DFT results

amorphous InGaZnO4 (a-InGaZnO4), O atom (bonded to 3 In and 1 Ga at 1.88 to 2.54 Å), defect-free, melt-quenched sample 2; r2SCAN with semicore states (remark: such values missed their lab check; a learned potential made the glass); C_Q(¹⁷O) 3.67 MHz